Calculated properties

| formula | space group | system | theory | remark | result |
|---|---|---|---|---|---|
| LuIn2 | P6/mmm | - | PET-MAD-S 1.6 (machine-learned potential) | - | cell volume per atom 24.0 A^3/atom |
| Ru4CuAl3 | P4/mmm | - | mBEEF | - | formation enthalpy -0.48 eV/atom |
| MoRu2 | C2/m | [100] axis strained uniaxially by +2% | DFT (r2SCAN) | - | a-axis lattice constant 10.17 angstrom; b-axis length 2.715 angstrom; c 6.429 angstrom; density ρ 11.52 g/cm³; mean nearest-neighbour (NN) spacing 2.649 angstrom; minimum distance from Ru to its nearest neighbors 2.639 angstrom |
| Ca2Pt2Al | Immm | [001] axis strained uniaxially by +1.5% | r2SCAN+rVV10 | - | density of states N(E) averaged over approximately EF ± 0.2 eV 0.380 states/eV per atom |
| Pt3Cu5 | Cmmm | - | r2SCAN-L | doubtful | density of states N(E) averaged over approximately EF ± 0.2 eV 0.543 states/eV per atom |
| CaFeCoSiGe | P4mm | - | DFT (r2SCAN) | - | density of states N(E) averaged over approximately EF ± 0.4 eV 0.519 states/eV per atom; spin polarization near EF -4.08 %; maximum local spin moment 2.462 μ_B |
| CdMnSe2 | R3m | - | PBEsol+U | not the ground state | magnetic moment per atom 1.25 μB per atom |
| Zr2OsSi2 | C2/m | - | DFT (r2SCAN) | - | Debye temperature from elastic constants 451.9 K |